Simulation summary

Pb2SnZnTe4 (Pm) / HSE06 / onset of strong absorption (10 per μm) 2.172 eV / reflectance at 589 nm 36.52 % / refractive index at 589 nm 4.020 / extinction coefficient at 589 nm 0.362 / refractive index at 193 nm 1.289 / extinction coefficient at 193 nm 1.847
YbFCl (P4/nmm), pressure: 12 GPa / TASK / onset of strong absorption (10 per μm) 9.408 eV / reflectance at 589 nm 7.301 % / refractive index at 589 nm 1.740 / extinction coefficient at 589 nm 0.000 / refractive index at 193 nm 1.899 / extinction coefficient at 193 nm 0.000
Al2GeS (I-42d), pressure: 6 GPa / r2SCAN / onset of strong absorption (10 per μm) 2.560 eV / reflectance at 589 nm 31.99 % / refractive index at 589 nm 3.600 / extinction coefficient at 589 nm 0.119 / refractive index at 193 nm 1.541 / extinction coefficient at 193 nm 2.266
CaNbVO6 (P-1), ordering with P-1 symmetry, 67% of pairs unlike / r2SCAN / onset of strong absorption (10 per μm) 3.334 eV / refractive index at 589 nm 2.381 / extinction coefficient at 589 nm 0.000 / refractive index at 193 nm 1.998